DFT results

zinc-blende InP, gallium dopant on a phosphorus site, charge -2, atom: P with 4 In at 2.53 to 2.60 Å, 4.2 Å from the defect / r2SCAN ΔSCF (remark: such values missed their lab check, which had only other elements; one k-point can split like atoms by about 0.3 eV) / change in phosphorus 2p binding energy from its perfect-crystal value -0.58 eV / P 2p BE shift due to initial-state effects, relative to the perfect lattice -0.56 eV / screening contribution to the P 2p binding-energy shift with respect to the pristine crystal -0.02 eV